Crystal  Case  Method  Remark  ΔZPE of the pre-reaction complex (vs. free molecule + bare glass) [eV]  Transition-state ΔZPE with respect to the free molecule and the bare glass [eV]  ZPE(products) − ZPE(free reactant molecule) − ZPE(empty glass) [eV]
SrTiO₃ glass  reaction Sr-O + NH3 → Sr-NH2 + H-O of one molecule with one Sr-O bond, at one 2.5 Å bond picked as typical, with the attacked Sr bonded to 8 O, and the leaving O to 1 Ti and 3 Sr at angles of 94°, 106° and 114° to the bond  r²SCAN+rVV10  a learned potential made the glass; other bonds change too  0.14  0.04  0.07